With PBE, we obtain for Na₃Ag₂F₅ (Immm, #71) a longest Na–neighbour distance in the first coordination sphere of 2.439 Å. Calculations on KNaTiO₃ (C2/c, #15) (+3% uniaxial strain parallel to [010]) with PBEsol yield a longest Na–neighbour distance in the first coordination sphere of 2.374 Å and an avg. transverse strain εT of -0.654 %. With r2SCAN, we obtain for Na₉Sn₄ (Cmcm, #63) a longest Na–neighbour distance in the first coordination sphere of 4.056 Å. With r2SCAN, we obtain for Na₄CuPdF₈ (P1̄, #2) (ε_biax = +1.6% in the (100) plane) a longest Na–neighbour distance in the first coordination sphere of 2.740 Å. With PBE, we obtain for tetrasodium orthosilicate (Na₄SiO₄) (P1̄, #2) (-1% uniaxial strain parallel to [010]) a longest Na–neighbour distance in the first coordination sphere of 2.490 Å and an avg. transverse strain εT of 0.245 %. Calculations on thenardite (Na2SO4) (Fddd) (-1.5% biaxial strain in the (001) plane) with r2SCAN yield a longest Na–neighbour distance in the first coordination sphere of 2.461 Å and a (001) out-of-plane strain of 0.593 %. Calculations on NaH₂AlCO₅ (Imma, #74) with PBEsol yield a longest Na–neighbour distance in the first coordination sphere of 2.452 Å. With PBEsol, we obtain for NaLi₂F₃ (P2/m, #10) (ε_biax = +0.5% in the (010) plane) a longest Na–neighbour distance in the first coordination sphere of 2.207 Å and a (010) out-of-plane strain of -0.323 %.